monoclinic Ti3Si5C8 (space group Pm, No. 6), point defect Ge_C (site 3 of 8), 1 of 16 replaced / PET-OMat-S (machine-learned potential) / substitutional energy 3.20 eV
monoclinic ordered YSc2Al1.5In0.5N5 (space group C2/m, No. 12) / DFT-r2SCAN / E_f -1.59 eV per atom
cubic UTl3 (space group Pm-3m, No. 221), point defect Hf_U, 1 of 8 replaced / MVS / average DOS within approximately ±0.4 eV of the Fermi level 0.455 states/eV per atom / spin polarisation of the electronic states near the Fermi level 2.89 % / total spin magnetic moment of the cell 2.599 Bohr magnetons / maximum atom-resolved spin moment 2.833 Bohr magnetons
orthorhombic SrMgH4 (space group Cmc2_1, No. 36), point defect K_Sr, 12.5% K substitution / DFT-r2SCAN / calculated widest band gap in the vicinity of the Fermi level 3.180 eV / calculated HOMO-LUMO gap 0.000 eV
rhombohedral Hf8CN4 (space group R-3m, No. 166), point defect As_N (site 2 of 2), 1 of 8 replaced / DFT-PBEsol / substitutional energy 4.34 eV
InNbO3, point defect V_Nb^{0} in a sheet, 30 atoms per supercell / DFT-HSE06 (remark: doubtful) / electron affinity 4.24 eV
Ni8Al (space group I4/mmm), (001) surface, 3.5 Å film / DFT-r2SCAN / electron work function 4.89 eV
triclinic Pb3CdSSe3 (space group P1, No. 1), point defect Ag_Cd, 1 of 4 replaced / DFT-r2SCAN / substitutional energy 1.53 eV
AgCuSnTe3 (space group P21/m), (010) surface, 8.6 Å film / PET-OMat-S (machine-learned potential) / surface energy γ 0.23 J/m2
monoclinic K2PtTe2 (space group C2/m, No. 12) / DFT-r2SCAN / lattice parameter a 8.885 Å / b lattice parameter 10.31 Å / c-axis length 3.988 Å
rhombohedral ordered GeSe0.5Te0.5 (space group R3m, No. 160), (11-20)-oriented surface, 8.2 Å slab / DFT-r2SCAN / valence band maximum below the vacuum level 5.10 eV
Ca2O2Cl3 (space group C2/m) / DFT-HSE06 / calculated bandgap 0.00 eV
Rb2TiCl4Br2 (space group I4/mmm), (100) surface, 7.1 Å film / DFT-HSE06 / surface energy γ 0.07 J/m2
hexagonal Mg3PdAl3Ge2 (space group P-62m, No. 189), point defect As_Ge, 16.7% As substitution / DFT (LDA) / average DOS within approximately ±0.4 eV of the Fermi level 0.217 states/eV per atom
tetragonal Ir2NiO6 (space group P4_2/mnm, No. 136), (0 0 1)-oriented surface, 4.6 Å slab / BEEF-vdW (remark: doubtful: it includes the strain energy of another functional's geometry) / surface energy γ 2.41 J/m2
hexagonal lanthanum platinum bismuthide (LaPtBi) (space group P6_3mc, No. 186) / DFT-PBEsol (remark: without LO-TO splitting) / highest optical phonon frequency at Γ 146 cm^-1
orthorhombic Al2BAs3 (space group Imm2, No. 44), point defect V_B^{0}, relative to the pure elements, supercell of 30 atoms / DFT (LDA) (remark: doubtful: it includes the strain energy of another functional's geometry) / formation enthalpy 1.66 eV
tetragonal Y2PdGa (space group P4/mmm, No. 123), (1 1 0)-oriented surface, 9.9 Å slab / DFT-HSE06 / calculated bandgap 0.00 eV
lithium azide (LiN3) (space group C2/m), (010) surface, 6.6 Å film / HISS / calculated bandgap 6.11 eV
orthorhombic Mg4Zn4S3O2SeTe2 (space group Pmm2, No. 25) / LAK (remark: doubtful: it includes the strain energy of another functional's geometry) / E_f -1.24 eV per atom
cubic MgAuSb (space group F-43m, No. 216), (1 1 0)-oriented surface, 11.4 Å slab / DFT-r2SCAN / electron work function 4.19 eV
InGaAl2N4 (space group I-42m), neutral In-on-Al antisite, 40-atom cell / DFT-HSE06 / average outward relaxation of the first-neighbor shell around the defect 0.208 Å / maximum host-atom displacement 0.209 Å
orthorhombic ordered Mg0.25Hg0.75Se0.5Te0.5 (space group Pmm2, No. 25) / DFT-r2SCAN / lattice parameter a 4.506 Å / b lattice parameter 4.513 Å / c-axis length 12.49 Å
rhombohedral ordered Ge0.75Si0.25 (space group R3m, No. 160), point defect Al_Ge (site 1 of 6), 1 of 24 replaced / DFT-r2SCAN / lattice parameter a 3.964 Å / c-axis length 39.01 Å / average bond length at the dopant site (4 nearest neighbors) 2.442 Å / volume change per atom 0.315 %